Calculated properties

one F atom replacing one O atom in amorphous Ga-Zn oxide (Ga:Zn atomic ratio 1:5), O site originally coordinated by four Zn atoms at 1.93, 1.95, 1.95 and 2.02 Å
functional: HSE06
remark: a learned potential made the glass; not checked against measurements; one site in one model
ΔE_rxn of O vacancy filling (½F2 reference, charge +2 → +1, E_F = E_C, negative when favored): -5.56 eV